- alpha-GaN, manganese–oxygen complex (MnGa–ON), charge 0, spin 5/2, about Cs symmetry, nucleus: Ga with 4 N at 1.90 to 1.96 Å, 3.19 Å from the atom with the most spin, mean of 2 alike: DD-PBE0 on HSE06 geometries ⁶⁹Ga quadrupole coupling constant -11.2 MHz, atomic spin population (Voronoi partitioning) 0.011 electrons